Simulation summary

According to HSEsol, LiZnPTe3Se (space group No. 1) (remark: doubtful: it includes the strain energy of another functional's geometry) has an excess enthalpy over a mechanical mixture of I-4 LiZnPTe4 and I-4 LiZnPSe4 of 9.512 meV per atom.